{"compound": "ordered ZnSe0.5Te0.5", "space_group": "P3m1, No. 156", "system": "+3% shear strain between [11-20] and [1-100]", "method": "DFT (PBE)", "strain energy [meV per atom]": 1.718, "τ_shear [GPa]": 0.695}
{"compound": "Sn2Ge2SeSTe2", "space_group": "Pm, No. 6", "system": "+3% biaxial strain in the (001) plane", "method": "rev-vdW-DF2", "remark": "doubtful", "strain energy [meV per atom]": 10.75}
{"compound": "ordered Hf0.4Zr0.6O2", "space_group": "I4/mmm, No. 139", "system": "+3.6% biaxial strain in the (001) plane", "method": "MACE-MPA-0 (machine-learned potential)", "strain energy [meV per atom]": 50.67, "avg. in-plane stress (+ = tension) [GPa]": 19.12}
{"compound": "TlIn2P3", "space_group": "P3m1, No. 156", "system": "+1.5% uniaxial strain along [1-100]", "method": "SevenNet-l3i5 (machine-learned potential)", "strain energy [meV per atom]": 1.492, "σ (uniaxial, tension positive) [GPa]": 1.168}
{"compound": "Ag2PdO2", "space_group": "Immm, No. 71", "system": "+0.75% shear strain between [010] and [001]", "method": "LAK", "strain energy [meV per atom]": -0.008, "τ_shear [GPa]": 0.142}
{"compound": "paraelectric lithium niobate", "system": "-1.5% biaxial strain in the (0001) plane", "method": "PET-OMat-S (machine-learned potential)", "strain energy [meV per atom]": 4.047, "avg. in-plane stress (+ = tension) [GPa]": -4.014}
{"compound": "Pb4SnSe4Te", "space_group": "R3m, No. 160", "system": "-2.25% biaxial strain in the (0001) plane", "method": "GFN1-xTB (tight binding)", "strain energy [meV per atom]": 6.757, "avg. in-plane stress (+ = tension) [GPa]": -1.748}
{"compound": "Li5TaO5", "space_group": "C2/m, No. 12", "system": "+1.6% uniaxial strain along [100]", "method": "rSCAN", "strain energy [meV per atom]": 1.034, "σ (uniaxial, tension positive) [GPa]": 2.435}
{"compound": "ZrMoC2", "space_group": "R-3m, No. 166", "system": "-3.6% uniaxial strain along [0001], other dimensions held", "method": "CHGNet 0.3.0 (machine-learned potential)", "strain energy [meV per atom]": 15.33, "σ (uniaxial, tension positive) [GPa]": -12.26}
{"compound": "Ni3Sn2Sb2", "space_group": "C2/m, No. 12", "system": "-1% biaxial strain in the (001) plane", "method": "PET-OMat-S (machine-learned potential)", "strain energy [meV per atom]": 1.625, "avg. in-plane stress (+ = tension) [GPa]": -1.393}
{"compound": "Pb4Sn2S4TeSe", "space_group": "Amm2, No. 38", "system": "-0.5% biaxial strain in the (001) plane", "method": "SevenNet-0 (machine-learned potential)", "strain energy [meV per atom]": 0.156, "avg. in-plane stress (+ = tension) [GPa]": -0.191}
{"compound": "Li2SbNbO6", "space_group": "R-3", "system": "+1% uniaxial strain along [11-20]", "method": "DFT (PBEsol)", "strain energy [meV per atom]": 0.701, "σ (uniaxial, tension positive) [GPa]": 2.174}
{"compound": "NaAlTe2", "space_group": "I4/mcm, No. 140", "system": "+3% uniaxial strain along [100]", "method": "SCAN", "strain energy [meV per atom]": -0.202, "σ (uniaxial, tension positive) [GPa]": -0.028}
{"compound": "ε-FeSi", "space_group": "P213", "system": "-1.6% uniaxial strain along [111]", "method": "r2SCAN meta-GGA", "strain energy [meV per atom]": 3.860, "σ (uniaxial, tension positive) [GPa]": -7.206}
{"compound": "Ge2CO6", "space_group": "C2", "system": "+0.8% biaxial strain in the (001) plane", "method": "SevenNet-l3i5+D3(BJ) (machine-learned potential)", "strain energy [meV per atom]": 0.497, "avg. in-plane stress (+ = tension) [GPa]": 0.872}
{"compound": "ordered Sn0.5Ge0.25Si0.25", "space_group": "P3m1, No. 156", "system": "+1% uniaxial strain along [0001]", "method": "PET-OMAD-S (machine-learned potential)", "strain energy [meV per atom]": 0.709, "σ (uniaxial, tension positive) [GPa]": 0.806}
{"compound": "SnSi6Ge7", "space_group": "C2, No. 5", "system": "+1% biaxial strain in the (100) plane", "method": "DFT (PBEsol)", "strain energy [meV per atom]": 2.018, "avg. in-plane stress (+ = tension) [GPa]": 1.443}
{"compound": "Ge2Bi2Te5", "space_group": "Cm, No. 8", "system": "-1% biaxial strain in the (100) plane", "method": "DFT (PBEsol)", "strain energy [meV per atom]": 1.982, "avg. in-plane stress (+ = tension) [GPa]": -0.995}
{"compound": "Bi6TeSe5", "space_group": "P3m1, No. 156", "system": "-0.5% biaxial strain in the (0001) plane", "method": "PBE+D3", "strain energy [meV per atom]": 0.372, "avg. in-plane stress (+ = tension) [GPa]": -0.384}
{"compound": "Ca2ZnN2", "space_group": "I4/mmm, No. 139", "system": "+1.2% uniaxial strain along [110]", "method": "optB88-vdW", "strain energy [meV per atom]": 0.960, "σ (uniaxial, tension positive) [GPa]": 1.622}
{"compound": "CoPtNi2Si4", "space_group": "Pm, No. 6", "system": "+2.4% biaxial strain in the (001) plane, other dimensions held", "method": "SevenNet-0 (machine-learned potential)", "strain energy [meV per atom]": 15.89, "avg. in-plane stress (+ = tension) [GPa]": 7.750}
{"compound": "CaGe2O5", "space_group": "P-1, No. 2", "system": "+3% uniaxial strain along [010]", "method": "PET-OMAD-S+D3(BJ) (machine-learned potential)", "strain energy [meV per atom]": 5.457, "σ (uniaxial, tension positive) [GPa]": 5.420}
{"compound": "ordered Mg0.25Zn0.75O", "space_group": "P3m1, No. 156", "system": "+1.6% biaxial strain in the (0001) plane", "method": "rigid-ion Morse (force field)", "strain energy [meV per atom]": 2.842, "avg. in-plane stress (+ = tension) [GPa]": 2.281}
{"compound": "CuAu-I ordered Ga0.5In0.5As", "system": "-0.5% biaxial strain in the (001) plane", "method": "PET-OMat-S (machine-learned potential)", "strain energy [meV per atom]": 0.327, "avg. in-plane stress (+ = tension) [GPa]": -0.399}